Simulation summary

a-InGaZnO (In:Ga:Zn = 4:1:1), O atom (bonded to 2 In and 1 Zn; 3.91 Å from the defect) at interstitial H (charge +1; as a hydroxyl; nearest metals In at 2.5 Å, Zn at 2.5 Å, In at 2.6 Å, In at 2.8 Å and In at 3.0 Å); HSE06 on r²SCAN geometries (remark: such values missed their lab check; a learned potential made the glass); nuclear quadrupole coupling constant C_Q of ¹⁷O: 4.45 MHz